DFT results

Calculations on a Cl atom occupying a Se lattice site (6-fold site) in Gd4TiO4Se4 (space group C2/m) (25% Cl) with DFT-PBEsol (remark: doubtful) yield a net magnetic moment of the simulation cell (spin only) of 27.29 μB and a largest local spin magnetic moment μ_spin of 6.736 μB.

With DFT-PBEsol, we obtain for Ga substituting for Ge in Ba2ZnGe2O7 (space group P-421m) (1 in 4) a net magnetic moment of the simulation cell (spin only) of 0.999 μB and a largest local spin magnetic moment μ_spin of 0.156 μB.

With DFT (LDA), we obtain for a neutral Se vacancy in 2H-chromium diselenide (under +1% of biaxial strain in the (0001) plane, 24-atom cell) (remark: doubtful) a net magnetic moment of the simulation cell (spin only) of 4.088 μB and a largest local spin magnetic moment μ_spin of 1.682 μB.

Calculations on a neutral Ge vacancy (next to 1 Ge and 3 Si) in ordered Ge0.4Si0.6 (space group C2/m) (30-atom cell) with HSE03 (remark: doubtful) yield a net magnetic moment of the simulation cell (spin only) of 0.500 μB and a largest local spin magnetic moment μ_spin of 0.112 μB.

With PBE+D3, we obtain for a Se atom occupying an As lattice site in ordered AlP0.75As0.25 (space group R3m) (1 in 4) (remark: doubtful) a net magnetic moment of the simulation cell (spin only) of 0.333 μB and a largest local spin magnetic moment μ_spin of 0.043 μB.

Calculations on an Al atom occupying a Sn lattice site (site 2 of 2) in PbSn2C3 (space group P3m1) (1 in 8) with WC (remark: doubtful) yield a net magnetic moment of the simulation cell (spin only) of 0.181 μB and a largest local spin magnetic moment μ_spin of 0.019 μB.

With WC, we obtain for a Bi atom occupying a Mg lattice site in MgAl2HfO6 (space group Imm2) (1 in 4) a net magnetic moment of the simulation cell (spin only) of 1 μB and a largest local spin magnetic moment μ_spin of 0.085 μB.

Calculations on a Sn atom occupying an Al lattice site in T2-MgAl2C2 (1 in 12) with DFT-PBEsol (remark: doubtful) yield a net magnetic moment of the simulation cell (spin only) of 0.114 μB and a largest local spin magnetic moment μ_spin of 0.005 μB.

With DFT-PBEsol, we obtain for an Al atom occupying a Si lattice site (site 2 of 2) in SnGeSi2O8 (space group P1) (1 in 4) a net magnetic moment of the simulation cell (spin only) of 1 μB and a largest local spin magnetic moment μ_spin of 0.221 μB.

Calculations on an In atom occupying a Si lattice site in Mg2SiGeO6 (space group R3) (1 in 4) with DFT-PBE yield a net magnetic moment of the simulation cell (spin only) of 1 μB and a largest local spin magnetic moment μ_spin of 0.082 μB.

With AM05, we obtain for a neutral Hg vacancy (site 1 of 3) in CdHg3Zn2Te6 (space group P3m1) (36-atom cell) (remark: doubtful) a net magnetic moment of the simulation cell (spin only) of 0.356 μB and a largest local spin magnetic moment μ_spin of 0.073 μB.

Calculations on a neutral Ta vacancy in Li2TaNbO6 (space group R3) (40-atom cell) with DFT-PBEsol yield a net magnetic moment of the simulation cell (spin only) of 5 μB and a largest local spin magnetic moment μ_spin of 0.821 μB.

Calculations on Si substituting for Bi (site 1 of 2) in Bi2RuScO6 (space group R3) (1 in 6) with DFT-PBEsol yield a net magnetic moment of the simulation cell (spin only) of 2.003 μB and a largest local spin magnetic moment μ_spin of 0.729 μB.

With DFT (r2SCAN), we obtain for a neutral Ge self-interstitial in hexagonal iron monogermanide (space group P6/mmm) (36-atom cell) (remark: doubtful) a net magnetic moment of the simulation cell (spin only) of 38.3 μB.

Calculations on a neutral N vacancy (site 7 of 8) in ordered Si0.5Ge2.5N4 (space group Pm) (28-atom cell) with DFT-PBEsol (remark: doubtful) yield a net magnetic moment of the simulation cell (spin only) of 0.368 μB and a largest local spin magnetic moment μ_spin of 0.049 μB.

With DFT-PBEsol, we obtain for a Ge atom occupying a Si lattice site in nickel(II) orthosilicate spinel (1 in 4) a net magnetic moment of the simulation cell (spin only) of 16 μB and a largest local spin magnetic moment μ_spin of 1.550 μB.